DFT results

crystal, symmetry, case, functional, result
Ni2Ga2Sn, P-3m1, -, HSE06, DOS near EF (about ±0.2 eV) 0.198 states/eV per atom
ZrFe4Au, F-43m, (001) plane strained biaxially by -0.5%, r2SCAN, DOS near EF (about ±0.2 eV) 0.442 states/eV per atom; near-EF spin polarization -20.26 %; maximum atom-resolved spin moment 2.644 μB; E_strained − E_unstrained 0.527 meV per atom; mean in-plane stress (negative in compression) -1.276 GPa
TiNbCu2, P4/mmm, in the TiNbZn2 lattice, AM05, DOS near EF (about ±0.2 eV) 1.107 states/eV per atom; average Fermi velocity 3.676 10⁵ m/s
NiCu2Zn3, P4/mmm, -, r2SCAN, DOS near EF (about ±0.2 eV) 0.343 states/eV per atom; c-axis Drude plasma frequency 8.585 eV; directionally averaged resistivity–mean free path product 8.268 10⁻¹⁶ Ω m²; ρ0λ within the basal plane 8.666 10⁻¹⁶ Ω m²; c-axis resistivity scaling figure of merit (ρ0λ) 7.573 10⁻¹⁶ Ω m²
In2Al, P4/mmm, -, SCAN, DOS near EF (about ±0.2 eV) 0.432 states/eV per atom
Si7C, P-4m2, 15 GPa, r2SCAN+D3(BJ), DOS near EF (about ±0.2 eV) 0.045 states/eV per atom
ordered Sn0.125Si0.375Ge0.5, P3m1, 1.5 GPa, MS-PBEl, DOS near EF (about ±0.2 eV) 0.080 states/eV per atom
ZnMgPtSb, F-43m, -, PBEsol, DOS near EF (about ±0.2 eV) 0.451 states/eV per atom; average Fermi velocity 7.579 10⁵ m/s
Ta2PtGa3, R-3m, -, HSE06, DOS near EF (about ±0.2 eV) 0.283 states/eV per atom
PtZn2In, I-4m2, in the PtAu2In lattice, LDA, DOS near EF (about ±0.2 eV) 0.308 states/eV per atom; average Fermi velocity 7.950 10⁵ m/s
HfTaCSb, P63mc, on the lattice of HfZrCSb, r2SCAN+rVV10, DOS near EF (about ±0.2 eV) 0.396 states/eV per atom
YPd, Cmcm, +2.4% uniaxial strain along [010], HSE03, DOS near EF (about ±0.2 eV) 0.613 states/eV per atom; average Fermi velocity 5.048 10⁵ m/s; uniaxial stress (tension positive) 1.682 GPa